DFT results

| crystal | space group | case | functional | result |
|---|---|---|---|---|
| Hg₅SeTe₄ | I4̄ | - | PBEsol | atomic volume 33.3 A^3/atom |
| Mg₄ZrNb₃N₈ | R3̄m | - | PBEsol | electronic density of states near the Fermi level (within about 0.4 eV) 0.273 states/eV per atom |
| SrMg₃La₂ | P4/mmm | (110)-oriented surface, 5.6 Å thick layer | MACE-MPA-0 (machine-learned potential) | surface energy per unit area 0.57 J/m² |
| YWB₄ | Pbam | (010)-oriented surface, 11.6 Å thick layer | r2SCAN | E_vac − E_F 4.34 eV |
| NiAuIn₄ | P4/mmm | (101)-oriented surface, 7.3 Å thick layer | PBEsol | electronic density of states near the Fermi level (within about 0.2 eV) 0.513 states/eV per atom |
| ScNiSn | P6̄2m | (101̄0)-oriented surface, 12.3 Å thick layer | r2SCAN | surface energy per unit area 1.59 J/m² |
| BaMgO₂ | P3₁21 | neutral Ba vacancy defect, cell size N_atoms = 36 | mBEEF | total spin moment per cell 2 Bohr magnetons; maximum local spin moment 0.311 Bohr magnetons |
| Y4PtIn3 | P4/mmm | (110) surface, 10.0 Å film | r2SCAN | E_vac − E_F 3.43 eV |